First-principles data

[ωB97X-D3(BJ)] the reactant complex of the gas-phase protolysis TaH2Cp2I + HI → TaHCp2I2 + H2, singlet: ΔS(298 K, 1 bar) relative to separated reactants = -123.1 J/(mol K), additional inter-reactant I–H bond distance = 2.46 Å, Mayer bond index of the additional I–H bond joining the two reactants = 0.12, sum of Hirshfeld atomic charges Σq over the fragment from reactant 1 = 0.09 e
[HSE] gallium(III) nitride (GaN), V_N-P_N complex, spin state with total moment 0 μB for defect charge +3 and 1 μB for defect charge +2 (remark: one charge is never the lowest (negative U); such values missed their lab check): PL band width W(0 K) for electron capture by the +3 state = 0.39 eV